{"compound": "Ce2CuS4", "space_group": "I4/mmm", "system": "on the lattice of Gd2CuS4", "method": "PBEsol", "net magnetic moment [μB/atom]": 0.2}